[PET-OMat-S (machine-learned potential)] MnFeNi₆ (space group P4/mmm, tetragonal): bulk modulus B = 170 GPa
[r2SCAN] MnHg (space group Pm3̄m, cubic), at the lattice parameters of MnPd: total magnetic moment per atom = 1.9 μB per atom
[PET-OMAD-S (machine-learned potential)] K₂AgGaCl₆ (space group Fm3̄m, cubic), -1% biaxial strain parallel to (111): volume = 25 Å³/atom
[r2SCAN] In2Ga2AsSb3 (space group R3m): volume = 30 Å³/atom
[PBEsol] SnSi5 (space group I-4m2), -3.6% uniaxial strain along [100]: unit-cell edge length c = 17.10 Å, mass density = 3.305 g/cm^3, average nearest-neighbor distance ⟨d_NN⟩ = 2.382 Å, minimum first-shell distance around Sn = 2.530 Å, longest center-to-vertex distance in the Sn coordination polyhedron = 2.540 Å, mean ε_trans = 0.825 %
[PBEsol+D3] RbPb2I5 (space group I4/mcm) (remark: doubtful): electron effective mass m* = 0.36 m0
[PBE] CuPt-ordered GaAlAs2 (space group R3m), -0.75% uniaxial strain along [0001]: strain energy = 0.801 meV atom⁻¹, uniaxial normal stress (compression negative) = -0.919 GPa
[PET-OMat-S (machine-learned potential)] Co₂Cu₂InAl (space group P6̄m2, hexagonal): min. optical phonon freq. at Γ (imag. as negative) = -76.21 cm⁻¹